Calculated properties

Compound, Space group, Case, Method, Computed bandgap [eV]
trigonal Al2NP(11-20) surface, No. 156, 7.0 Å thick, HSEsol, 2.33